Calculated properties

Within PET-MAD-S 1.6+D3(BJ) (machine-learned potential), Ga2SeS (P63mc, #186) is found to have a bulk modulus K of 36 GPa.